Simulation summary

compound & system & method & remark & result \\
\hline
adlayer of NiCp on Al-terminated NiAl(100) & 1.49 nm² cell & RPBE//rev-vdW-DF2 & not checked against measurements; a forced packing, past saturation & adsorbate formation energy averaged over the layer, 5.4 nm⁻², with chemical potentials set by Ni(s), CH$_{4}$(g) and H$_{2}$(g) 6.77 eV \\
adlayer of Me-amd on Al/Cu-terminated η2-CuAl(001) (axes b < c < a) & 1.23 nm² cell, Me-amd: N,N'-dimethylacetamidinate & RPBE//rev-vdW-DF2 & not checked against measurements; the surface itself rearranges; at best metastable in rev-vdW-DF2; may be far too high, as forms that rebuild the surface were set aside & average formation energy ΔE$_{form}$ per adsorbed species at 4.9 adsorbates/nm², with gaseous CH$_{4}$, NH$_{3}$ and H$_{2}$ as references 6.37 eV \\